Computed values

1. RbC4N5 [P21/c], O on N's site, site 4e at 0.43 0.22 0.77: r2SCAN with HSE06 band edges transition level above valence band (+1/0) 2.46 eV, transition level below conduction band (+1/0) 2.53 eV, transition level above valence band (0/-1) 3.85 eV, transition level below conduction band (0/-1) 1.14 eV
2. Zn3SeS2 [Cc], interstitial hydrogen: DFT-HSE06 transition level above valence band (+1/-1) 1.96 eV, transition level below conduction band (+1/-1) 1.03 eV
3. Si, antimony substitutional neighboring the silicon self-interstitial: DFT-HSE06 (remark: the host may rearrange around Sb_Si–Si_i(-1)) transition level above valence band (0/-1) 0.82 eV, transition level below conduction band (0/-1) 0.32 eV
4. Sr9Cu2Zn4O14 [C2/m], vacancy on the oxygen sublattice, 4i site at (0.08, 0, 0.59): DD-RSH-CAM transition level above valence band (+2/+1) 2.55 eV, transition level below conduction band (+2/+1) 2.24 eV, transition level above valence band (+1/0) 2.97 eV, transition level below conduction band (+1/0) 1.82 eV, transition level above valence band (0/-1) 4.37 eV, transition level below conduction band (0/-1) 0.42 eV
5. CaMg3GeN4 [Cm], carbon atom occupying a nitrogen lattice site, 2a position with (x, y, z) = (0.14, 0, 0.54): DD-RSH-CAM transition level above valence band (0/-1) 1.45 eV, transition level below conduction band (0/-1) 1.45 eV
6. K2Zr(BO3)2 [R-3m], aluminum atom occupying a zirconium lattice site: DFT-HSE06 (remark: further charges may be stable) transition level above valence band (0/-1) 0.72 eV, transition level below conduction band (0/-1) 4.58 eV
7. zincblende ZnS, antimony atom occupying a sulfur lattice site: DD-RSH-CAM transition level above valence band (0/-1) 1.86 eV, transition level below conduction band (0/-1) 2.23 eV
8. CuBeGaSe3 [Cm], Al on Be's site: DD-RSH-CAM (remark: further charges may be stable) transition level above valence band (+1/-1) 2.31 eV, transition level below conduction band (+1/-1) 0.03 eV